With PBEsol, we obtain for tetragonal LaAlY2Ag4 in P4/mmm ((1+1) SL) an E_form of -0.2 eV/atom.
Calculations on In2Ga2P2AsSb in C2 (1 + 1 superlattice) with HSE06 yield a computed band gap of 1.0 eV.
With SG4, we obtain for Ag in Im-3m a density of electronic states g(E) within roughly 0.4 eV on either side of the Fermi level of 0.276 states/eV per atom.
Calculations on monoclinic Cd2In2BiSbSe2 in Pm ((1+1) SL) with HSE12s yield a computed band gap of 0.0 eV.